DFT results

ReO3-type WO₃ | DFT (r2SCAN) | field gradient Vzz (W): 0.00 ×10²¹ V/m² | field gradient Vzz (O): 3.33 ×10²¹ V/m² | field gradient's asymmetry (O): 0.00 | quadrupole coupling size (O): 2.06 MHz | highest NQR line (O): 0.618 MHz